{"compound": "Cu8Ag", "space_group": "P-31m", "system": "ε_[1-100] = +0.5%, uniaxial", "method": "GGA-PBEsol", "computed band gap [eV]": 0.00}
{"compound": "C2H5N3O3", "space_group": "Cc", "system": "at 3 GPa", "method": "HSE06+D3(BJ)", "computed band gap [eV]": 4.55}
{"compound": "In3PdRh2Y3", "space_group": "P-62m", "method": "PBEsol+DMFT", "computed band gap [eV]": 0.00}
{"compound": "Pd2PtCo", "space_group": "Pmm2", "method": "r²SCAN", "computed band gap [eV]": 0.00}
{"compound": "GaRh3C", "space_group": "Pm-3m", "method": "HSEsol+SOC", "computed band gap [eV]": 0.00}
{"compound": "CuK4Cl5", "space_group": "R3m", "method": "vdW-DF-C09", "computed band gap [eV]": 1.42}
{"compound": "3R-molybdenum disulphide", "system": "shear strain of +3% between the [1-100] and [0001] directions", "method": "r²SCAN+D3(BJ)", "computed band gap [eV]": 1.00}
{"compound": "Sc4S3Te3", "space_group": "Cm", "method": "B3LYP", "computed band gap [eV]": 1.45}
{"compound": "Sc2Te3 (scandium(III) telluride)", "space_group": "Fddd", "method": "HSE", "computed band gap [eV]": 0.67}
{"compound": "RaP2O6", "space_group": "P-31m", "method": "HSE", "computed band gap [eV]": 6.01}
{"compound": "CdPb2Br6", "space_group": "P-31m", "system": "ε_[11-20] = -1%, uniaxial", "method": "LDA (VWN)", "computed band gap [eV]": 2.59}
{"compound": "Ag2PbTe3", "space_group": "Cmc21", "system": "on the lattice of Ag2GeTe3", "method": "GGA-PBEsol", "computed band gap [eV]": 0.00}
{"compound": "Hf3SSeTe4", "space_group": "P3m1", "system": "-1.6% biaxial strain in the (0001) plane", "method": "HSE06+D3(BJ)", "computed band gap [eV]": 0.00}
{"compound": "TiUCsTe5", "space_group": "Pmma", "system": "+2.4% (001) biaxial strain", "method": "HSEsol", "computed band gap [eV]": 0.00}
{"compound": "Mn3Ti5", "space_group": "P4/mmm", "method": "r²SCAN", "computed band gap [eV]": 0.00}
{"compound": "ReZr2Te6", "space_group": "C2/m", "method": "HSE", "computed band gap [eV]": 0.00}